At the DFT-PBEsol level, the mercury cadmium sulfide Hg₂Cd₅S₇ in No. 119 shows an electron band mass of 0.07 mₑ.
According to r2SCAN+rVV10, CF₂OS in No. 14 (biaxial ε∥ = -1.5%, (010) plane) has an electron band mass of 3.15 mₑ.
At the DFT-PBEsol level, AuVF6 in R-3 shows an electron band mass of 3.00 mₑ.
According to non-SCC DFTB+LJ (tight binding), CH₄ in No. 217 (at 0.5 gigapascals) (remark: doubtful) has an electron band mass of 3.48 mₑ.
According to DFT (LDA), InGaMgO4 in R3m (-0.8% biaxial strain in the (0001) plane) has an electron band mass of 0.26 mₑ.
At the hybrid DFT (HSE06) level, layered hexagonal MgMoN₂ (under uniaxial strain of +1% in the [112̄0] direction) shows an electron band mass of 0.50 mₑ.
At the HSE06+D3 level, C₁₃H₆F₃I₂N in No. 19 (at 4 gigapascals) shows an electron band mass of 2.90 mₑ.
At the SCAN level, Si₂H₇NS in No. 9 (biaxial ε∥ = +0.75%, (001) plane) shows an electron band mass of 0.61 mₑ.
At the DFT (r2SCAN) level, α-NiMoO4 in C2/m (+2.4% biaxial strain in the (100) plane) (remark: doubtful) shows an electron band mass of 1.94 mₑ.
At the DFT (r2SCAN) level, the strontium magnesium tantalum oxide SrMg₂Ta₂O₈ in No. 160 shows an electron band mass of 0.51 mₑ.
According to DFT-PBEsol, Ca₃AsClBr₂ in No. 123 has an electron band mass of 0.38 mₑ.
According to r2SCAN+rVV10, GeBi₂Te₄ in No. 166 (biaxial ε∥ = +1%, (101̄0) plane) has an electron band mass of 0.12 mₑ.